r2SCAN gives ScCoSn4 [I4/mcm] a scandium 3d density of states at the Fermi energy per eV per scandium atom of 0.61, a cobalt 3d density of states at the Fermi energy per eV per cobalt atom of 0.76, a tin 5s density of states at the Fermi energy per eV per tin atom of 0.049 and a tin 5p density of states at the Fermi energy per eV per tin atom of 0.20.

r2SCAN predicts that Sc4PdGe3 (scandium palladium germanide) [Pmm2] has a scandium 3d density of states at the Fermi energy per eV per scandium atom of 0.77, a palladium 4d density of states at the Fermi energy per eV per palladium atom of 0.15, a germanium 4s density of states at the Fermi energy per eV per germanium atom of 0.008 and a germanium 4p density of states at the Fermi energy per eV per germanium atom of 0.34.